C occupying an interstitial site at an asymmetric Σ = 75 grain boundary (52.2°, boundary planes (3 -4 0) and (2 -11 10)) in CsCl-type NiAl, site at rank 1 of 108 in descending stability according to a machine-learned interatomic potential, solute atoms per area 0.81 nm⁻² by r2SCAN meta-GGA (remark: not checked against measurements; may depend on the cell's size) => segregation energy from its most stable site in bulk NiAl (negative if bound) -2.02 eV